{"compound": "Al", "space_group": "Fm3̄m, No. 225", "system": "Si replacing Al at the coherent twin interface with (111) twin plane, ΔE = E(site) − E(bulk site)", "method": "PBEsol on rescaled r2SCAN geometries (VASP)", "remark": "not checked against measurements", "site energy at 0.0 Å from the fault center (hexagonal stacking) [eV]": -0.035, "E_seg (cubic stacking, 2.3 Å from the fault midplane) [eV]": -0.006}
{"compound": "Ge", "space_group": "Fd3̄m, No. 227", "system": "Fe interstitial at the (111) intrinsic stacking fault, q = 0, with respect to the lowest-energy site in the bulk", "method": "PBEsol on rescaled r2SCAN geometries (VASP)", "remark": "not checked against measurements", "relative energy of the site adjacent to 6 germanium atoms at a distance of 1.6 Å from the middle of the fault [eV]": -0.168}
{"compound": "SiC", "space_group": "P6₃mc, No. 186", "system": "indium substituting for silicon at a (0001) quadruple Shockley-type stacking fault, (4,4) in Zhdanov notation,, 4H, Zhdanov symbol read toward the Si-face, q = -1, referenced to its hexagonal site in bulk on the low-energy side of the polar stacking fault", "method": "r2SCAN (VASP)", "remark": "not checked against measurements; uncertain by about 0.01 eV from the potential step across the fault", "relative energy of the site in a hexagonally stacked layer 0.9 Å from the fault centre towards the anion-terminated face [eV]": 0.124, "site energy at 1.6 Å from the fault center toward the cation face (cubic stacking) [eV]": 0.167, "site energy at 3.5 Å from the fault center toward the anion face (cubic stacking) [eV]": 0.210, "site energy at 4.1 Å from the fault center toward the cation face (cubic stacking) [eV]": 0.153, "site energy at 13.5 Å from the fault center toward the anion face (cubic stacking) [eV]": 0.286}
{"compound": "Si", "space_group": "Fd3̄m, No. 227", "system": "Ar interstitial at the (111) intrinsic stacking fault, q = 0, with respect to the lowest-energy site in the bulk", "method": "PBEsol on rescaled r2SCAN geometries (VASP)", "remark": "not checked against measurements", "relative energy of the site adjacent to 6 silicon atoms at a distance of 1.6 Å from the middle of the fault [eV]": -1.571}